Computed values

Q: What does r2SCAN+rVV10 give for a neutral In vacancy in ZnIn2Te4 (I-4) (In-rich)?
A: The formation energy E_f is 2.63 eV.

Q: What does DFT (r2SCAN) give for neutral v_Cu in monoclinic Ba2Cu3VS6 (C2/c, no. 15) (Cu-rich)?
A: The formation energy E_f is 0.82 eV.

Task: estimate the DFT (r2SCAN) result for neutral V_Mn in hexagonal MnPdGe (P-62m, no. 189) (Mn-rich).
Answer: formation energy E_f 1.04 eV

Q: What does DFT (r2SCAN) give for a neutral Zn vacancy in ErPd3Zn2 (P63/mmc) (Zn-rich)?
A: The formation energy E_f is 1.49 eV.

Task: estimate the DFT (r2SCAN) result for neutral V_C in monoclinic Ce2Mo2C3 (C2/m, no. 12) (C-rich).
Answer: formation energy E_f 1.87 eV

Q: What does DFT (r2SCAN) give for neutral V_O in monoclinic NaTa4O8 (Cm, no. 8) (O-rich)?
A: The formation energy E_f is 6.08 eV.

Task: estimate the DFT (r2SCAN) result for neutral V_N in cubic LiEu4B3N6 (Im-3m, no. 229) (N-rich).
Answer: formation energy E_f 3.55 eV

Task: estimate the DFT (r2SCAN) result for neutral V_Ga in hexagonal Sr2Pd12Ga7 (P-6, no. 174) (Ga-rich).
Answer: formation energy E_f 1.76 eV

Q: What does DFT (r2SCAN) give for neutral V_O in tetragonal PtSnO4 (I41md, no. 109) (O-rich)?
A: The formation energy E_f is 3.38 eV.

Task: estimate the r2SCANh result for neutral V_N in orthorhombic Nb3GaN (Cmcm, no. 63) (N-rich).
Answer: formation energy E_f 3.03 eV

Q: What does DFT (r2SCAN) give for a neutral Mn vacancy in Mn4Pt10ZnGe (P2/m) (Mn-rich)?
A: The formation energy E_f is 2.08 eV.

Task: estimate the DFT (r2SCAN) result for neutral V_O in double perovskite Ba2NiWO6 (O-rich).
Answer: formation energy E_f 5.53 eV

Q: What does DFT (r2SCAN) give for a neutral Pd vacancy in La2Pd2Ge (C2/c) (Pd-rich)?
A: The formation energy E_f is 1.66 eV.

Task: estimate the DFT (r2SCAN) result for neutral V_N in tetragonal CaInN (P4/nmm, no. 129) (N-rich).
Answer: formation energy E_f 0.50 eV

Task: estimate the DFT (r2SCAN) result for neutral V_Al in tetragonal Sr2FeAlO6 (P4/mmm, no. 123) (Al-rich).
Answer: formation energy E_f 11.09 eV

Task: estimate the DFT (r2SCAN) result for neutral V_Al in orthorhombic YAuAl (Pnma, no. 62) (Al-rich).
Answer: formation energy E_f 1.94 eV